Calculated properties

Formula & System & Method & Remark & Result \\
\hline
single N-for-O substitution in amorphous-phase Ga$_{2}$O$_{3}$ & at an O site originally bonded to Ga at 1.79 Å, Ga at 1.86 Å, Ga at 1.98 Å, Fermi level at the conduction band minimum, against ½N2 and ½O2 & HISS & a learned potential made the glass; not checked against measurements, and a related check on crystals missed; a single hole may be bound too weakly; one site in one model & formation energy (charge 0) 4.54 eV \\
substitutional hydrogen on an oxygen site, H_O, in amorphous indium gallium zinc oxide (In:Ga:Zn = 3:1:1) & mean over sites & DD-PBE0 & a learned potential made the glass; not checked against measurements; leaves out levels buried in the valence band, so may be too shallow; some of its traps are shallow in r2SCAN, and may ionise in a larger cell & filled Kohn-Sham defect level relative to the conduction band minimum (charge -1) -1.39 eV \\